DFT (LDA) gives face-centered cubic cobalt (+1% [111] uniaxial strain) a net spin moment of 1.5 μB/atom. Experiment gives unstrained Co (β, Fm-3m) a saturation moment per atom of 1.751 μB.
DFT (LDA) gives hexagonal Pt4GeV (space group #187) ((0001) in-plane biaxial strain of -1.2%) a net spin moment of 0.2 μB/atom.
DFT (LDA) gives α-manganese sulfide (remark: not the ground state) a net spin moment of 2.1 μB/atom.
HSEsol gives trigonal silver chromium disulfide (space group #164) (constrained to the NaCrS2 lattice) a net spin moment of 0.8 μB/atom.
DFT (LDA) gives cubic W-Co compound WCo (space group #221) a net spin moment of 0.0 μB/atom.
DFT-r2SCAN gives Hf2NbCr2C5 (space group R3m) (spins ferromagnetic) a net spin moment of 0.4 μB/atom.
DFT-PBEsol predicts that cubic Fe-Co-Pd compound FeCoPd2 (space group #216) (constrained to the FeCoNi2 lattice) has a net spin moment of 1.2 μB/atom.
DFT-PBE gives CrMnB4 (space group Pmmm) (on the lattice of NbMnB4) a net spin moment of 0.3 μB/atom.